{"formula": "LiVO2F2", "sg": "P21/c", "xc": "r²SCAN+U", "oxidation limit against Li [V]": 4.44, "reduction limit against Li [V]": 3.96, "capacity for Li of the first step of oxidation [mAh/g]": 105, "capacity for Li of the first step of reduction [mAh/g]": 63}
{"formula": "manganese dichloride (MnCl2)", "sg": "Pbcn, No. 60", "xc": "r²SCAN+U+rVV10", "mean altermagnetic splitting [eV]": 0.050, "lead of the best altermagnetic order over the best other [meV per magnetic atom]": 9.5}